initially bare tetragonal SrTiO3(001), SrO-ended, after replacing 7.4 O per nm² by 2 F each, 1.21 nm² cell by r2SCAN+rVV10 (remark: a rebuilt layer, which a real surface needn't reach; from a provisional projection) -> pre-modification mean ICOHP of the back bonds to O that survive, at surface Sr that becomes bonded to 6 added F -0.55 eV, average Sr-O back-bond ICOHP after surface modification (unbroken bonds, surface Sr with 6 added F) -0.34 eV
protolytic elimination of HBr from BBr2NH2 + NH3 to form BBr(NH2)2 in the gas phase by ωB97M-V//ωB97X-D3(BJ) (remark: this method missed its lab check on activation energies) -> enthalpy of activation at 298 K (singlet pathway, from separated reactants) 10.6 kJ/mol
Ta5N6 in P6_3/mcm, #193, palladium interstitial defect (Pd(i)) by r²SCAN -> Bader charge on Pd 0.24 e, atomic magnetic moment of palladium 0 μ_B, Ω_rel 10.7 Å^3, shortest Pd-N interatomic distance 2.02 Å
HfZrO4 in Pc, Mg on Hf's site next to a vacancy of O, on the O site with 2 Hf + 1 Zr neighbours at a mean 2.11 Å, net spin 0 μB at charge +2 and 1 μB at charge +1 by HISS (remark: one charge is never the lowest (negative U); this method missed its lab check) -> ε(+2/+1) − Ev 1.77 eV, Ec − ε(+2/+1) 4.72 eV
V_S–Cl pair near the amorphous SiO2/1L MoS2 heterointerface, d = 1.5 Å from interface 1 into ML MoS2 by TASK (remark: one site in one model; the same calculation in HSE06 missed its lab check) -> energy separation from the monolayer MoS2 VBM up to the (+1/0) transition level 1.32 eV
monoclinic HfO2 in P21/c, Lu on Hf's site next to interstitial Cu, charge +1, spin 1/2, about C1 symmetry, nucleus: Cu with 4 O at 1.90 to 1.92 Å and 2 Hf at 2.55 Å, part of the defect and with the most spin by HSE -> spin-up minus spin-down electron count in the atom's Voronoi cell 0.635 electrons, s-orbital spin population in the atom's PAW sphere -0.001 electrons, spin-up minus spin-down p occupation in the atom's PAW sphere -0.006 electrons, d-orbital spin population in the atom's PAW sphere 0.657 electrons
EtOH adsorbed on α-cristobalite SiO2(101) with 4.9 Cl per nm², intact molecule, surface coverage 0.61 nm^-2 by r2SCAN+rVV10 -> E_def,surf 0.07 eV, E(adsorbate in adsorbed geometry) − E(relaxed free adsorbate) 0.00 eV, E_int between the deformed adsorbate and surface -0.54 eV, dispersion component of the adsorption energy from the nonlocal correlation functional -0.25 eV
zirconium silicate model compound Si(OH)3-OZr(OH)3 undergoing H3PO4-facilitated Si–O hydrolysis in water, with 3 extra explicit water molecules and 1 M etchant, via an associative route by ωB97M-V/C-PCM//B3LYP-D4 (remark: this method missed its lab check; includes the metal's uptake of water; the metal may hold too few waters; forms with a further bridge, which can be much lower, were left out) -> relative Gibbs energy of TS3 (Si-O scission, 25 °C, separated reactants = 0) -2.1 kJ/mol